First-principles data

DFT (LDA) gives ScTlSSe (P-6m2) a calculated minimum direct band gap of 1.135 eV.
evGW0@PBEsol gives SnSi5C6 (P3m1) a calculated minimum direct band gap of 3.386 eV.
hybrid DFT (HSE06) predicts that Ba3Bi2O8 (R-3m) has a calculated minimum direct band gap of 2.932 eV.
hybrid DFT (HSE06) predicts that Mg2Cd2SSe3 (P3m1) (-1% equibiaxial strain in (11-20)) has a calculated minimum direct band gap of 2.290 eV.
SCAN+rVV10 predicts that HHgCl3 (P-1) has a calculated minimum direct band gap of 3.403 eV.
DFT (PBEsol) gives In2BAl2N5 (R3m) a calculated minimum direct band gap of 0.783 eV.
optB86b-vdW gives ZnB2SiO6 (R-3) a calculated minimum direct band gap of 5.222 eV.
M05-2X predicts that YAlN2 (C2/m) has a calculated minimum direct band gap of 5.573 eV.
r2SCANh predicts that La2Zn2AsSbO2 (P4mm) has a calculated minimum direct band gap of 1.061 eV.
WC gives GaAlN2 (Pmmn) a calculated minimum direct band gap of 2.273 eV.
hybrid DFT (HSE06) gives Cu2Ga2SeTe3 (C2) a calculated minimum direct band gap of 1.300 eV.
DD-PBE0 predicts that Rb2PbZnF6 (Fm-3m) (at a pressure of 7.5 GPa) has a calculated minimum direct band gap of 8.034 eV.